Simulation summary

Task: estimate the PET-MAD-S 1.6 (machine-learned potential) result for LiBaSb (P-6m2).
Answer: shear modulus (VRH average) 21.52 GPa, Hill-averaged Young's modulus 52.10 GPa, elastic tensor component C11 67.37 GPa, elastic tensor component C12 16.44 GPa, elastic tensor component C13 10.75 GPa and elastic tensor component C33 60.46 GPa

Q: What does DFT (PBEsol) give for LiMgTlO3 (Imm2)?
A: The shear modulus (VRH average) is 47.12 GPa, the Hill-averaged Young's modulus is 122.9 GPa, the isotropic Poisson ratio (VRH) is 0.304, the longitudinal wave velocity of the polycrystalline aggregate is 4.866 km s⁻¹ and the polycrystalline shear wave velocity is 2.580 km s⁻¹.

Task: estimate the PET-OMat-S (machine-learned potential) result for MgRuZn (Imma).
Answer: shear modulus (VRH average) 57.02 GPa, Hill-averaged Young's modulus 146.8 GPa, isotropic Poisson ratio (VRH) 0.288, longitudinal wave velocity of the polycrystalline aggregate 5.397 km s⁻¹, polycrystalline shear wave velocity 2.947 km s⁻¹ and Debye temperature from elastic wave velocities 387.6 K

Task: estimate the PET-OMat-S (machine-learned potential) result for YLaSi2 (Amm2).
Answer: shear modulus (VRH average) 47.03 GPa, Hill-averaged Young's modulus 117.1 GPa, isotropic Poisson ratio (VRH) 0.245, longitudinal wave velocity of the polycrystalline aggregate 5.306 km s⁻¹, polycrystalline shear wave velocity 3.083 km s⁻¹ and Debye temperature from elastic wave velocities 353.9 K